First-principles data

[r²SCAN] Mo (space group Im-3m), ordered alloy formed by replacing 1 out of every 16 Mo atoms with Fe, neutral Mo15Fe supercell, space group Pm-3m, uniaxial tension along [100], transverse stresses relaxed: total magnetic moment of the 16-atom cell at a tensile strain of 11.2% = 3.11 μ_B, total magnetic moment of the 16-atom cell at a tensile strain of 12.5% = 3.21 μ_B, total magnetic moment of the 16-atom cell at a tensile strain of 13.8% = 3.27 μ_B, total magnetic moment of the 16-atom cell at a tensile strain of 15% = 3.32 μ_B
[GGA-PBEsol] Ni (space group Fm-3m), in shear on (111) along [1-10], other stresses relaxed: total magnetic moment per 1-atom cell at 14% shear strain = 0.61 μ_B, total magnetic moment per 1-atom cell at 15.8% shear strain = 0.61 μ_B, total magnetic moment per 1-atom cell at 17.5% shear strain = 0.60 μ_B
[GGA-PBEsol] Co (space group P63/mmc), under uniaxial tension along [2-1-10], all other stress components relaxed: total magnetic moment of the 2-atom cell at a tensile strain of 0% = 3.14 μ_B, total magnetic moment of the 2-atom cell at a tensile strain of 1% = 3.15 μ_B, total magnetic moment of the 2-atom cell at a tensile strain of 2.5% = 3.16 μ_B, total magnetic moment of the 2-atom cell at a tensile strain of 5% = 3.17 μ_B, total magnetic moment of the 2-atom cell at a tensile strain of 6.2% = 3.19 μ_B, total magnetic moment of the 2-atom cell at a tensile strain of 7.5% = 3.2 μ_B